Formula, Symmetry, Functional, Calculated VBM–CBM gap [eV]
CsIBr2, "R-3m, no. 166", HSE06, 2.8
SrCaSb, "I4/mmm, no. 139", r2SCAN, 0.4